First-principles data

At the HSE06 hybrid DFT level, CuPdP2O7 (space group No. 5) shows a computed minimum direct band gap of 3.24 eV.
According to r²SCAN+rVV10, KSrSbS4 (space group No. 11) has a computed minimum direct band gap of 2.35 eV and a bandgap calculated with spin–orbit coupling (SOC) of 2.35 eV.
At the HSE06 hybrid DFT level, Sr2ScNpO6 (space group No. 14) shows a computed minimum direct band gap of 3.02 eV.
According to HSE06 hybrid DFT, Tl3CdNi2F9 (space group No. 164) has a computed minimum direct band gap of 4.80 eV and a bandgap calculated with spin–orbit coupling (SOC) of 4.56 eV.
According to HSE06 hybrid DFT, Eu(BH4)2 (space group No. 60) has a computed minimum direct band gap of 3.72 eV.
At the HSE06 hybrid DFT level, KNaSrBr4 (space group No. 74) shows a computed minimum direct band gap of 5.24 eV and a bandgap calculated with spin–orbit coupling (SOC) of 5.16 eV.
At the r2SCAN meta-GGA level, LiDyP4O12 (space group C2/c) (remark: 4f levels left out) shows a computed minimum direct band gap of 6.94 eV.
At the HSE06 hybrid DFT level, (Br5)(AsF6) (space group No. 15) shows a computed minimum direct band gap of 2.72 eV and a bandgap calculated with spin–orbit coupling (SOC) of 2.67 eV.